Computed values

an O dangling bond (backed by one Hf) with F in place of the O near the interface of amorphous HfO2 on monolayer WSe2, 1.3 Å into the amorphous HfO2 from interface 1 by HSE06+D3(BJ) (remark: one site in one model; shallow levels aren't counted) → equilibrium defect charge for any Fermi-level position within the band gap of monolayer WSe$_{2}$ 0.00 e